According to HSE06, K$_2$TeI$_4$ in I4/mmm, tetragonal has a theoretical bandgap of 2.24 eV.
According to r2SCAN+SOC, Cd$_2$GeSiAs$_4$ in I$\bar{4}$2m, tetragonal has a theoretical bandgap of 0.00 eV.
At the HSE06 level, Ga$_2$Cu$_2$STe$_3$ in C2, monoclinic shows a theoretical bandgap of 1.43 eV.
According to B3LYP, Ca2AuAs in Fm-3m has a theoretical bandgap of 0.96 eV.
At the mTASK level, InZnCsBr$_6$ in P312, trigonal shows a theoretical bandgap of 4.32 eV.
Experiment gives La2Hf2O7 (pyrochlore, Fd-3m) an optical gap of 5.55 eV (film, indirect, annealed at 950 C, transmittance Tauc plot). According to SCAN+rVV10, lanthanum hafnate (La$_2$Hf$_2$O$_7$) in Fd$\bar{3}$m, cubic (on the lattice of Lu2Hf2O7) has a theoretical bandgap of 4.95 eV.
According to BLYP, W$_5$Nb$_3$ in Pmm2, orthorhombic has a theoretical bandgap of 0.00 eV.
At the HSE06 level, In2Al2P3Sb in Pmm2 shows a theoretical bandgap of 1.03 eV.